Simulation summary

RuNiSi (space group P3m1) / MACE-MPA-0 (machine-learned potential) / G$_{H}$ 39.25 GPa / VRH-averaged elastic modulus E 111.6 GPa / single-crystal elastic constant C11 359.5 GPa / single-crystal elastic constant C12 249.8 GPa / single-crystal elastic constant C13 156.4 GPa / single-crystal elastic constant C33 326.8 GPa
Hf$_{3}$UN$_{4}$ (space group Pm$\bar{3}$m) / MACE-MPA-0 (machine-learned potential) / G$_{H}$ 100.5 GPa / VRH-averaged elastic modulus E 266.2 GPa / highest Gamma-point phonon wavenumber of the calculated cell 437.2 cm^-1 / alloy formation enthalpy from the Fm$\bar{3}$m parent compounds UN and HfN 13.44 meV per atom / Poisson's ratio (Voigt–Reuss–Hill average) 0.324 / polycrystalline P-wave velocity 5.270 km s⁻¹
ordered Pt$_{5}$In$_{2.5}$Ga$_{0.5}$ (space group P2/m) / PET-OMat-S (machine-learned potential) / G$_{H}$ 46.57 GPa / VRH-averaged elastic modulus E 127.6 GPa / highest Gamma-point phonon wavenumber of the calculated cell 193.7 cm^-1 / alloy formation enthalpy from the Pbam parent compounds Pt$_{5}$Ga$_{3}$ and Pt$_{5}$In$_{3}$ -1.273 meV per atom / Poisson's ratio (Voigt–Reuss–Hill average) 0.370 / polycrystalline P-wave velocity 3.778 km s⁻¹
TaNb$_{2}$Si$_{6}$ (space group C222) / PET-OMAD-S (machine-learned potential) / G$_{H}$ 121.3 GPa / VRH-averaged elastic modulus E 293.0 GPa / highest Gamma-point phonon wavenumber of the calculated cell 384.0 cm^-1 / Poisson's ratio (Voigt–Reuss–Hill average) 0.208 / polycrystalline P-wave velocity 6.917 km s⁻¹ / transverse elastic wave velocity in the polycrystal 4.201 km s⁻¹